First-principles data

At the DFT-r2SCAN level, O substituting for F in AuAgF6 [P312] (1 in 18) shows a M_tot per cell of 1 μ_B and a highest spin magnetic moment among all atomic sites of 0.539 μ_B.
At the PET-OMat-S (machine-learned potential) level, Y substituting for Ca in CaCu3O4 [Cmmm] (1 in 4) shows a substitution energy of -1.75 eV.
At the DFT-HSE06 level, the (001) surface of PtPd8Sn2 [Immm] (5.9 Å film) (remark: doubtful) shows a density of states N(E) averaged over approximately E_F ± 0.2 eV of 0.431 states/eV per atom.
According to DFT-r2SCAN, Ir3Rh3TiAl [#69] has a density of states N(E) averaged over approximately E_F ± 0.4 eV of 0.765 states/eV per atom and a ΔH_mix relative to Ir3Rh3Al2 (Pmmm) and Ir3Rh3Ti2 (Pmmm) of -12.51 meV/atom.